Computed values

Formula & Symmetry & Case & Functional & Remark & Result \\
\hline
monoclinic HfO2 & P21/c & S on O's site next to interstitial H, charge 0, spin 1/2, on the O site with 3 Hf at a mean 2.08 Å, about C1 symmetry, nucleus: O with 4 Hf at 2.14 to 2.28 Å, 4.58 Å from the atom with the most spin & DD-PBE0 on HSE06 geometries & this charge is never the stable one & ¹⁷O isotropic hyperfine coupling constant -12.7 MHz; anisotropic ¹⁷O hyperfine coupling constant b (A∥ = a + 2b) -2.22 MHz; eQV_zz/h at the ¹⁷O nucleus -0.88 MHz; ∫(ρ↑ − ρ↓) dV over the atom's Voronoi cell 0.020 electrons \\
V2AlC & P63/mmc & MAX phase, shear on the (10-10) plane in the [-12-10] direction, all other stress components relaxed & DFT (r2SCAN) & - & strain energy at 21% shear strain 198.4 meV per atom; strain energy at 24.5% shear strain 260.9 meV per atom; strain energy at 26.2% shear strain 292.7 meV per atom; strain energy at 28% shear strain 323.6 meV per atom \\